Computed values

At the HSE06 hybrid DFT level, MnAgZnIn [#99] (-2.25% uniaxial strain along [110]) (remark: doubtful: it relaxed to a cell whose proportions differ from the given one's by over 8%) shows a volume of 17.8 Å³ per atom.

According to r2SCAN meta-GGA, Zr2MoAg [#123] has a density of states within about 0.2 eV of the Fermi level of 0.815 states/eV per atom and a mean Fermi velocity of 3.972 10⁵ m/s.